Computed values

At the LAK ΔSCF on r2SCAN geometries level, a W atom (bonded to 1 H at 1.81 Å and 8 W at 2.64 to 3.33 Å; bonded to the added H; in the electrode's outer plane that the polarization points away from) at interstitial H (1.5 Å into the orthorhombic Hf0.5Zr0.5O2 from the electrode's outer plane that the polarization points away from) in a stack of W(001)/o-Hf<sub>0.5</sub>Zr<sub>0.5</sub>O<sub>2</sub>/W(001) capacitor (remark: atoms' shifts narrowly missed their lab check; one small model of the interface) shows a core-level W 4f binding-energy shift (relative to the same atom without the defect) of 0.03 eV.
At the r2SCAN ΔSCF on HSE06+D3(BJ) geometries level, a W atom (bonded to 5 Se at 2.49 to 2.53 Å and 2 W at 3.09 to 3.11 Å; 2.5 Å from the defect's centre; 3.1 Å into the monolayer WSe2 from the other interface) at a Se vacancy (charge 0; 1.6 Å into the monolayer WSe2 from the interface) in a stack of amorphous HfO<sub>2</sub>/monolayer WSe<sub>2</sub> stack (remark: atoms' shifts narrowly missed their lab check; one small model of the interface) shows a core-level W 4f binding-energy shift (relative to the same atom without the defect) of -0.01 eV.
At the PBEsol ΔSCF on r2SCAN geometries level, the H<sub>i</sub>-Nb<sub>W</sub> complex in 2H-S<sub>2</sub>W in P6<sub>3</sub>/mmc (2H polytype, at the measured lattice, charge 0, atom: W with 1 H at 1.84 Å and 6 S at 2.39 to 2.44 Å, 1.8 Å from the defect) (remark: such values missed their lab check, which had only other elements) shows a core-level W 4f binding-energy shift (relative to the perfect crystal) of 0.32 eV.